Relaxed structures from a DFT study of interstitial Cu at the Ga core of the 30° Shockley partial in GaP (F-43m)

They can include metastable forms and reference structures, such as a clean host or a free molecule. Learned potentials proposed many of the starting structures, and made any amorphous part.

The defect in the perfect supercell (CuGa288P288, charge +1), relaxed in r2SCAN:
577
Lattice="20.0321 -18.8864 0 20.0321 18.8864 0 0 0 15.4207" pbc="T T T"
P 20.034 -16.524 0
Ga 22.26 -15.738 0
P 15.581 -13.376 0
P 22.258 -13.378 0
Ga 17.807 -12.589 0
Ga 24.484 -12.592 0
P 11.129 -10.229 0
P 17.806 -10.23 0
P 24.482 -10.231 0
Ga 13.355 -9.442 0
Ga 20.032 -9.443 0
Ga 26.706 -9.445 0
P 13.355 -7.082 0
P 20.03 -7.083 0
P 26.706 -7.084 0
Ga 8.905 -6.295 0
Ga 15.58 -6.296 0
Ga 22.254 -6.296 0
Ga 28.928 -6.296 0
P 8.905 -3.935 0
P 15.58 -3.936 0
P 22.254 -3.935 0
P 28.931 -3.935 0
P 35.616 -3.935 0
Ga 4.456 -3.147 0
Ga 11.131 -3.149 0
Ga 17.805 -3.149 0
Ga 24.476 -3.146 0
Ga 31.152 -3.141 -0.001
P 4.454 -0.787 0
P 11.13 -0.788 0
P 17.806 -0.788 0
P 24.48 -0.786 0
P 31.16 -0.783 0
P 37.841 -0.785 0
Ga 0.004 0.003 0
Ga 6.68 -0.001 0
Ga 13.355 -0.003 0
Ga 20.03 -0.001 0
Ga 26.703 0.004 0
Ga 33.385 0.007 0
P 6.678 2.36 0
P 13.355 2.359 0
P 20.032 2.36 0
P 26.707 2.363 0
P 33.387 2.364 0
Ga 8.904 3.145 0
Ga 15.581 3.143 0
Ga 22.256 3.148 0
Ga 28.931 3.154 0
Ga 35.614 3.152 0
P 8.903 5.507 0
P 15.582 5.505 0
P 22.258 5.508 0
P 28.934 5.512 0
Ga 11.128 6.29 0
Ga 17.807 6.292 0
Ga 24.483 6.296 0
Ga 31.16 6.299 0
P 11.128 8.653 0
P 17.808 8.654 0
P 24.484 8.657 0
Ga 13.353 9.437 0
Ga 20.034 9.442 0
Ga 26.71 9.444 0
P 13.356 11.801 0
P 20.035 11.803 0
P 26.711 11.804 0
Ga 15.581 12.591 0
Ga 22.262 12.591 0
P 22.262 14.952 0
Ga 17.811 15.743 0
Ga 18.922 -15.736 1.927
P 18.92 -13.377 1.928
P 25.596 -13.379 1.927
Ga 14.468 -12.588 1.927
Ga 21.146 -12.591 1.927
P 14.468 -10.229 1.928
P 21.145 -10.231 1.928
P 27.82 -10.232 1.927
Ga 10.016 -9.442 1.928
Ga 16.694 -9.443 1.928
Ga 23.369 -9.444 1.927
P 10.017 -7.082 1.928
P 16.693 -7.083 1.928
P 23.368 -7.083 1.927
P 30.045 -7.085 1.926
Ga 12.243 -6.296 1.928
Ga 18.918 -6.296 1.928
Ga 25.59 -6.296 1.926
Ga 32.267 -6.3 1.92
P 5.567 -3.935 1.927
P 12.242 -3.935 1.928
P 18.918 -3.936 1.928
P 25.59 -3.935 1.927
P 32.278 -3.938 1.92
Ga 7.794 -3.148 1.927
Ga 14.468 -3.149 1.928
Ga 21.141 -3.148 1.928
Ga 27.81 -3.143 1.922
Ga 34.501 -3.139 1.92
P 1.116 -0.786 1.927
P 7.792 -0.788 1.927
P 14.468 -0.788 1.927
P 21.143 -0.787 1.928
P 27.819 -0.784 1.927
P 34.501 -0.782 1.926
Ga 3.343 0.001 1.927
Ga 10.018 -0.002 1.927
Ga 16.693 -0.003 1.927
Ga 23.367 0.002 1.927
Ga 30.04 0.01 1.922
Ga 36.729 0.006 1.925
P 3.34 2.361 1.927
P 10.017 2.359 1.927
P 16.694 2.358 1.927
P 23.369 2.362 1.928
P 30.046 2.367 1.927
P 36.727 2.364 1.927
Ga 5.566 3.147 1.927
Ga 12.242 3.143 1.927
Ga 18.919 3.145 1.927
Ga 25.593 3.15 1.927
Ga 32.272 3.154 1.926
P 12.242 5.506 1.927
P 18.92 5.507 1.927
P 25.596 5.51 1.928
P 32.273 5.512 1.927
Ga 7.789 6.292 1.927
Ga 14.467 6.289 1.926
Ga 21.146 6.294 1.927
Ga 27.821 6.298 1.927
P 14.469 8.652 1.925
P 21.146 8.655 1.927
P 27.822 8.658 1.928
Ga 10.012 9.438 1.925
Ga 16.695 9.439 1.927
Ga 23.373 9.443 1.927
P 16.697 11.802 1.924
P 23.373 11.804 1.927
Ga 18.924 12.591 1.927
Ga 25.6 12.591 1.927
P 18.924 14.952 1.925
Ga 21.152 15.741 1.926
Ga 28.924 -6.299 3.846
P 35.623 -3.939 3.84
Ga 31.124 -3.122 3.799
Ga 33.387 0.012 3.847
Ga 13.351 9.431 3.848
P 13.363 11.796 3.84
Ga 15.586 12.587 3.847
Ga 17.817 15.746 3.848
P 20.034 -16.524 3.855
Ga 22.261 -15.738 3.855
P 15.581 -13.376 3.855
P 22.258 -13.378 3.855
Ga 17.807 -12.589 3.855
Ga 24.484 -12.592 3.855
P 11.129 -10.229 3.855
P 17.806 -10.23 3.855
P 24.482 -10.231 3.855
Ga 13.355 -9.443 3.855
Ga 20.032 -9.443 3.855
Ga 26.706 -9.446 3.853
P 13.355 -7.083 3.855
P 20.031 -7.083 3.855
P 26.703 -7.084 3.854
Ga 8.905 -6.295 3.855
Ga 15.581 -6.296 3.855
Ga 22.255 -6.296 3.855
P 8.905 -3.935 3.855
P 15.58 -3.936 3.855
P 22.255 -3.935 3.855
P 28.921 -3.937 3.854
Ga 4.458 -3.147 3.855
Ga 11.13 -3.149 3.855
Ga 17.805 -3.149 3.855
Ga 24.477 -3.146 3.854
P 4.454 -0.787 3.855
P 11.13 -0.788 3.855
P 17.806 -0.788 3.855
P 24.48 -0.786 3.855
P 31.159 -0.773 3.854
P 37.841 -0.783 3.853
Ga 0.006 0.004 3.854
Ga 6.681 -0.001 3.855
Ga 13.355 -0.003 3.855
Ga 20.03 -0.001 3.855
Ga 26.703 0.005 3.854
P 6.678 2.36 3.855
P 13.355 2.358 3.855
P 20.032 2.36 3.855
P 26.707 2.363 3.855
P 33.386 2.367 3.854
Ga 8.904 3.144 3.855
Ga 15.581 3.142 3.855
Ga 22.256 3.148 3.855
Ga 28.931 3.153 3.854
Ga 35.614 3.153 3.853
P 8.902 5.506 3.855
P 15.582 5.504 3.853
P 22.258 5.508 3.855
P 28.934 5.511 3.855
Ga 11.128 6.288 3.854
Ga 17.808 6.29 3.854
Ga 24.483 6.296 3.855
Ga 31.16 6.298 3.855
P 11.127 8.652 3.853
P 17.809 8.652 3.852
P 24.484 8.657 3.855
Ga 20.036 9.44 3.854
Ga 26.71 9.444 3.855
P 20.037 11.802 3.852
P 26.711 11.804 3.855
Ga 22.264 12.591 3.854
P 22.263 14.952 3.853
Ga 32.246 -6.332 5.738
Ga 34.525 -3.109 5.738
Ga 18.924 -15.734 5.782
P 18.92 -13.376 5.783
P 25.596 -13.379 5.783
Ga 14.468 -12.589 5.783
Ga 21.146 -12.59 5.783
P 14.468 -10.229 5.783
P 21.145 -10.23 5.783
P 27.818 -10.234 5.782
Ga 10.016 -9.442 5.783
Ga 16.694 -9.443 5.783
Ga 23.369 -9.444 5.782
P 10.017 -7.082 5.783
P 16.693 -7.083 5.783
P 23.368 -7.083 5.783
P 30.028 -7.09 5.782
Ga 12.243 -6.296 5.783
Ga 18.918 -6.296 5.783
Ga 25.591 -6.295 5.781
P 5.567 -3.935 5.783
P 12.242 -3.936 5.783
P 18.918 -3.936 5.783
P 25.59 -3.935 5.782
P 32.258 -3.923 5.755
Ga 7.793 -3.148 5.783
Ga 14.468 -3.15 5.783
Ga 21.142 -3.148 5.783
Ga 27.808 -3.14 5.78
P 1.116 -0.785 5.782
P 7.792 -0.788 5.783
P 14.468 -0.789 5.783
P 21.143 -0.787 5.783
P 27.817 -0.783 5.783
P 34.5 -0.765 5.782
Ga 3.344 0.001 5.782
Ga 10.018 -0.003 5.783
Ga 16.693 -0.003 5.783
Ga 23.367 0.002 5.783
Ga 30.036 0.011 5.78
Ga 36.734 0.011 5.777
P 3.34 2.361 5.783
P 10.016 2.359 5.782
P 16.694 2.359 5.783
P 23.369 2.361 5.783
P 30.046 2.367 5.782
P 36.727 2.367 5.782
Ga 5.566 3.146 5.782
Ga 12.242 3.142 5.782
Ga 18.919 3.145 5.783
Ga 25.593 3.15 5.783
Ga 32.272 3.154 5.781
P 12.241 5.505 5.782
P 18.92 5.507 5.782
P 25.596 5.51 5.783
P 32.273 5.511 5.783
Ga 7.789 6.29 5.782
Ga 14.469 6.282 5.781
Ga 21.146 6.294 5.783
Ga 27.821 6.298 5.783
P 14.473 8.649 5.773
P 21.147 8.655 5.782
P 27.822 8.658 5.783
Ga 10.009 9.431 5.777
Ga 16.702 9.431 5.781
Ga 23.373 9.443 5.783
P 16.704 11.796 5.768
P 23.373 11.804 5.782
Ga 18.933 12.587 5.781
Ga 25.6 12.591 5.783
P 18.928 14.949 5.773
Ga 21.159 15.742 5.781
P 20.034 -16.521 7.71
Ga 22.262 -15.737 7.71
P 15.581 -13.375 7.71
P 22.259 -13.377 7.71
Ga 17.808 -12.589 7.71
Ga 24.484 -12.592 7.71
P 11.129 -10.229 7.71
P 17.807 -10.23 7.71
P 24.482 -10.231 7.71
Ga 13.355 -9.443 7.71
Ga 20.032 -9.443 7.71
Ga 26.706 -9.447 7.71
P 13.355 -7.083 7.71
P 20.031 -7.083 7.71
P 26.702 -7.085 7.71
Ga 8.905 -6.295 7.71
Ga 15.58 -6.296 7.71
Ga 22.255 -6.296 7.711
Ga 28.922 -6.299 7.711
Cu 33.39 -4.724 7.705
P 8.904 -3.935 7.71
P 15.58 -3.936 7.71
P 22.255 -3.935 7.71
P 28.915 -3.939 7.71
P 35.644 -3.923 7.71
Ga 4.457 -3.147 7.71
Ga 11.13 -3.149 7.71
Ga 17.805 -3.149 7.71
Ga 24.477 -3.145 7.711
Ga 31.108 -3.11 7.71
P 4.453 -0.787 7.71
P 11.13 -0.788 7.71
P 17.806 -0.788 7.71
P 24.48 -0.786 7.71
P 31.159 -0.766 7.71
P 37.841 -0.774 7.71
Ga 0.012 0.007 7.71
Ga 6.68 -0.001 7.71
Ga 13.355 -0.003 7.71
Ga 20.03 -0.001 7.71
Ga 26.702 0.005 7.711
Ga 33.386 0.014 7.711
P 6.678 2.359 7.71
P 13.355 2.358 7.71
P 20.032 2.36 7.71
P 26.707 2.363 7.71
P 33.386 2.369 7.71
Ga 8.904 3.143 7.71
Ga 15.581 3.142 7.71
Ga 22.256 3.148 7.71
Ga 28.931 3.153 7.71
Ga 35.615 3.153 7.71
P 8.9 5.505 7.71
P 15.582 5.505 7.71
P 22.258 5.508 7.71
P 28.934 5.511 7.71
Ga 11.126 6.282 7.71
Ga 17.808 6.289 7.71
Ga 24.483 6.296 7.71
Ga 31.16 6.298 7.711
P 11.118 8.649 7.71
P 17.81 8.653 7.71
P 24.484 8.657 7.71
Ga 13.354 9.37 7.71
Ga 20.037 9.44 7.71
Ga 26.71 9.444 7.71
P 13.354 11.77 7.71
P 20.037 11.802 7.71
P 26.711 11.804 7.71
Ga 15.633 12.554 7.71
Ga 22.265 12.591 7.71
P 22.262 14.952 7.71
Ga 17.876 15.764 7.71
Ga 18.924 -15.735 9.639
P 18.92 -13.376 9.638
P 25.596 -13.379 9.638
Ga 14.468 -12.589 9.638
Ga 21.146 -12.59 9.638
P 14.468 -10.229 9.638
P 21.145 -10.23 9.638
P 27.818 -10.234 9.639
Ga 10.016 -9.442 9.638
Ga 16.694 -9.443 9.638
Ga 23.369 -9.444 9.638
P 10.017 -7.082 9.638
P 16.693 -7.083 9.638
P 23.368 -7.083 9.638
P 30.029 -7.09 9.639
Ga 12.243 -6.296 9.638
Ga 18.918 -6.296 9.638
Ga 25.59 -6.295 9.64
P 5.567 -3.935 9.638
P 12.242 -3.936 9.638
P 18.918 -3.936 9.638
P 25.59 -3.935 9.639
Ga 7.793 -3.148 9.638
Ga 14.468 -3.149 9.638
Ga 21.142 -3.148 9.638
Ga 27.808 -3.14 9.641
P 1.116 -0.785 9.639
P 7.792 -0.788 9.638
P 14.468 -0.788 9.638
P 21.143 -0.787 9.638
P 27.817 -0.783 9.638
P 34.5 -0.766 9.639
Ga 3.344 0.001 9.638
Ga 10.018 -0.003 9.638
Ga 16.693 -0.003 9.638
Ga 23.367 0.002 9.638
Ga 30.036 0.011 9.641
Ga 36.734 0.011 9.644
P 3.34 2.361 9.638
P 10.016 2.359 9.638
P 16.694 2.359 9.638
P 23.369 2.361 9.638
P 30.046 2.367 9.639
P 36.727 2.367 9.639
Ga 5.566 3.146 9.638
Ga 12.242 3.142 9.638
Ga 18.919 3.145 9.638
Ga 25.593 3.15 9.638
Ga 32.272 3.154 9.64
P 12.241 5.505 9.639
P 18.92 5.507 9.638
P 25.596 5.51 9.638
P 32.273 5.511 9.638
Ga 7.789 6.29 9.639
Ga 14.469 6.282 9.64
Ga 21.146 6.294 9.638
Ga 27.821 6.298 9.638
P 14.473 8.649 9.647
P 21.147 8.655 9.638
P 27.822 8.658 9.638
Ga 10.009 9.432 9.644
Ga 16.701 9.432 9.64
Ga 23.373 9.443 9.638
P 23.373 11.804 9.638
Ga 18.933 12.587 9.639
Ga 25.6 12.591 9.638
P 18.928 14.949 9.647
Ga 21.159 15.742 9.64
Ga 32.247 -6.332 9.681
P 32.259 -3.923 9.663
Ga 34.526 -3.11 9.682
P 16.704 11.796 9.654
P 20.034 -16.524 11.566
Ga 22.261 -15.738 11.566
P 15.581 -13.375 11.566
P 22.258 -13.378 11.566
Ga 17.807 -12.589 11.566
Ga 24.484 -12.592 11.566
P 11.129 -10.229 11.566
P 17.806 -10.23 11.566
P 24.482 -10.231 11.566
Ga 13.355 -9.443 11.566
Ga 20.032 -9.443 11.566
Ga 26.706 -9.446 11.568
P 13.355 -7.083 11.566
P 20.031 -7.083 11.566
P 26.703 -7.084 11.567
Ga 8.905 -6.295 11.566
Ga 15.581 -6.296 11.566
Ga 22.255 -6.296 11.566
Ga 28.925 -6.299 11.574
P 8.904 -3.935 11.566
P 15.58 -3.936 11.566
P 22.255 -3.935 11.566
P 28.922 -3.937 11.567
P 35.623 -3.939 11.581
Ga 4.457 -3.147 11.566
Ga 11.13 -3.149 11.566
Ga 17.805 -3.149 11.566
Ga 24.477 -3.146 11.567
Ga 31.125 -3.122 11.619
P 4.454 -0.787 11.566
P 11.13 -0.788 11.566
P 17.806 -0.788 11.566
P 24.48 -0.786 11.566
P 31.159 -0.773 11.566
P 37.842 -0.783 11.568
Ga 0.006 0.004 11.567
Ga 6.681 -0.001 11.566
Ga 13.355 -0.003 11.566
Ga 20.03 -0.001 11.566
Ga 26.703 0.005 11.567
Ga 33.387 0.011 11.574
P 6.678 2.36 11.566
P 13.355 2.358 11.566
P 20.031 2.36 11.566
P 26.707 2.363 11.566
P 33.386 2.367 11.567
Ga 8.904 3.144 11.566
Ga 15.581 3.142 11.566
Ga 22.256 3.148 11.566
Ga 28.931 3.153 11.567
Ga 35.614 3.153 11.567
P 8.902 5.506 11.566
P 15.582 5.505 11.568
P 22.258 5.509 11.566
P 28.934 5.511 11.566
Ga 11.128 6.288 11.567
Ga 17.808 6.29 11.566
Ga 24.483 6.296 11.566
Ga 31.16 6.298 11.566
P 11.127 8.652 11.568
P 17.809 8.653 11.569
P 24.484 8.657 11.566
Ga 13.351 9.431 11.572
Ga 20.036 9.441 11.566
Ga 26.71 9.444 11.566
P 13.363 11.796 11.581
P 20.037 11.803 11.568
P 26.711 11.804 11.566
Ga 15.586 12.587 11.574
Ga 22.264 12.591 11.566
P 22.262 14.952 11.568
Ga 17.817 15.746 11.572
Ga 18.922 -15.736 13.494
P 18.92 -13.377 13.493
P 25.596 -13.379 13.493
Ga 14.468 -12.588 13.494
Ga 21.146 -12.591 13.493
P 14.468 -10.229 13.493
P 21.144 -10.231 13.493
P 27.82 -10.232 13.494
Ga 10.016 -9.442 13.493
Ga 16.694 -9.443 13.493
Ga 23.369 -9.444 13.494
P 10.017 -7.082 13.493
P 16.693 -7.083 13.493
P 23.368 -7.083 13.493
P 30.045 -7.085 13.495
Ga 12.243 -6.296 13.493
Ga 18.918 -6.296 13.493
Ga 25.59 -6.296 13.495
Ga 32.267 -6.3 13.501
P 5.567 -3.935 13.493
P 12.242 -3.935 13.493
P 18.918 -3.936 13.493
P 25.59 -3.935 13.494
P 32.278 -3.937 13.5
Ga 7.793 -3.148 13.493
Ga 14.468 -3.149 13.493
Ga 21.141 -3.148 13.493
Ga 27.81 -3.143 13.498
Ga 34.502 -3.139 13.501
P 1.116 -0.786 13.494
P 7.792 -0.788 13.493
P 14.468 -0.789 13.493
P 21.143 -0.787 13.493
P 27.819 -0.784 13.494
P 34.501 -0.783 13.495
Ga 3.343 0.001 13.493
Ga 10.018 -0.002 13.493
Ga 16.693 -0.003 13.493
Ga 23.367 0.002 13.493
Ga 30.04 0.01 13.498
Ga 36.729 0.006 13.496
P 3.34 2.361 13.493
P 10.017 2.359 13.493
P 16.694 2.358 13.493
P 23.369 2.362 13.493
P 30.046 2.366 13.494
P 36.727 2.364 13.494
Ga 5.566 3.147 13.493
Ga 12.242 3.143 13.493
Ga 18.919 3.145 13.493
Ga 25.593 3.15 13.493
Ga 32.272 3.154 13.495
P 12.242 5.506 13.494
P 18.92 5.507 13.494
P 25.596 5.51 13.493
P 32.274 5.512 13.493
Ga 7.789 6.292 13.494
Ga 14.467 6.289 13.494
Ga 21.145 6.294 13.493
Ga 27.821 6.298 13.493
P 14.469 8.652 13.496
P 21.146 8.656 13.494
P 27.822 8.658 13.493
Ga 10.012 9.438 13.496
Ga 16.695 9.439 13.495
Ga 23.373 9.443 13.493
P 16.697 11.802 13.497
P 23.373 11.804 13.494
Ga 18.925 12.591 13.495
Ga 25.6 12.591 13.493
P 18.924 14.952 13.496
Ga 21.152 15.741 13.495
